DFT results

At the r²SCAN level, the (10-13) facet of TbAl2Si2 (terbium aluminum silicide) (P-3m1, trigonal) shows a vacuum work function of 4.21 eV.

At the r²SCAN level, Ba2InSbTe5 (Pnma, orthorhombic) shows a G-modulus of 15 GPa and a Young's modulus E of 40 GPa.

At the r2SCAN+rVV10 level, Nb25S48 (niobium sulfide) (Cm, monoclinic) shows a density ρ of 4.55 g/cc, an energy relative to the most stable decomposition products of -1 meV/atom, an E_coh of 5.59 eV atom⁻¹ and a N(EF) of 0.25 per eV per atom.

At the r²SCAN level, the Li-Sn compound Li2Sn (Cmcm, orthorhombic) shows a magnetic moment per atom of 0.00 Bohr magnetons per atom.

At the r²SCAN level, Li2Ti3O7 (P21/m) shows a density ρ of 3.43 g/cc, an energy relative to the most stable decomposition products of 20 meV/atom and an E_coh of 6.17 eV atom⁻¹.

At the r2SCAN+rVV10 level, the (33-1) facet of MnAlCl6 (manganese aluminum chloride) (C2, monoclinic) shows an E_surf of 0.27 J/m².

According to r²SCAN, Hf3PbN (hafnium lead nitride) (Cmcm, orthorhombic) has a magnetic moment per atom of 0.00 Bohr magnetons per atom.

According to r²SCAN, Ti3C2 (titanium carbide) (P-3m1, trigonal) has a density ρ of 4.61 g/cc, an E_coh of 6.70 eV atom⁻¹ and a N(EF) of 0.589 per eV per atom.

At the r2SCAN+rVV10 level, HgZn2Se3 (Cc) shows a formation energy from the elements of -0.62 eV atom⁻¹.

At the HSEsol level, ordered CuIn0.0625Al0.9375Se1.5S0.5 (P1, triclinic) shows a calculated E_gap with SO coupling of 2.29 eV, a density ρ of 4.65 g/cc and an energy relative to the most stable decomposition products of 7 meV/atom.

At the r2SCAN+rVV10 level, the neutral Te vacancy (V_Te) in Ba2MgTe3 (barium magnesium telluride) (Pnma, orthorhombic) shows a total magnetic moment difference (cell with one vacancy minus perfect cell) of 0.00 μ_B.

At the the study of adsorption in HSE06+D4 (starting from r2SCAN+rVV10's structures) level, the (10-10) facet of CaGa2P2 (calcium gallium phosphide) (P6_3/mmc, hexagonal) shows an energy of adsorption of hydrogen from D4-corrected HSE06 of -0.73 eV.

According to r²SCAN, Li3ScCl6 (lithium scandium chloride) (C2, monoclinic) has a B0 of 21 GPa.

According to r2SCAN+rVV10, the (100) facet of ullmannite-type IrSbSe has an ionization potential (IP) of 5.13 eV.

According to the tool for HSE06 with many-body dispersion, ordered Zr0.5Ti0.5Se2 (P2/m, monoclinic) (scheme: MBD-FI, parts: layers) has a HSE06 exfoliation energy without dispersion correction of -2.4 meV Å⁻².

According to r2SCAN+rVV10, the (10-10) facet of Sc10Ge3Te3 (P-62m, hexagonal) has an E_surf of 1.15 J/m².